gallium(III) phosphide, pair made of substitutional Si on the Ga site and the P vacancy, charge -1, spin 1/2, about C1 symmetry, nucleus: P with 4 Ga at 2.35 to 2.40 Å, 2.4 Å from the atom with the most spin, mean of 2 alike by DD-PBE0 on HSE06 geometries (remark: a lower, rearranged state exists; the isotropic part lacks core polarization) → isotropic ³¹P hyperfine coupling a 96.5 MHz, axial ³¹P hyperfine coupling b (A∥ = a + 2b) 12.0 MHz